DFT results

| Formula | System | Theory | Remark | Shortest Sn–Cl bond length [Å] | Length of the longest tin–chlorine bond [Å] | Adsorbate–substrate bond distance d(Sn–Si) [Å] | Height relative to the topmost heavy atom of the surface before adsorption [Å] |
|---|---|---|---|---|---|---|---|
| bare NiSi(010), in the setting Pnma, whose b is the shortest axis | Sn atom (bonded to 4 Cl, and to Si of the surface) of intact adsorbed SnCl4, coverage 0.89 per nm² | r2SCAN+rVV10 | the thin slab distorts; the surface is metastable, as it has a lower form; partly dissociated, with a bond stretched by over 18%; at best metastable, as a reacted form is lower | 2.35 | 2.80 | 2.74 | 2.3 |